{"compound": "CeNpN3", "space_group": "Pnma", "method": "r2SCAN", "net magnetization [T]": 0.32, "spin polarization ratio at the Fermi level [%]": 100}
{"compound": "La2SnO2Se3", "space_group": "Pnma", "method": "r²SCAN shifted to the HSE06 gap", "long-wavelength limit of the optical refractive index n∞": 2.57, "electronic contribution to the dielectric constant": 6.59, "refractive index at 589 nm": 2.85, "long-wavelength birefringence": 0.197, "birefringence at 589 nm": 0.319, "direct-transition absorption onset at α = 1 × 10⁴ cm⁻¹ [eV]": 2.12}